DFT results

When the (100) surface plane of In3P2Sb (space group I-4m2) (t_film = 6.5 Å) is calculated with HSE06, the calculated lowest direct bandgap is 1.320 eV.
When the (11-20) surface plane of In2CS (space group R3m) (t_film = 3.8 Å) is calculated with PBEsol, the calculated lowest direct bandgap is 1.546 eV.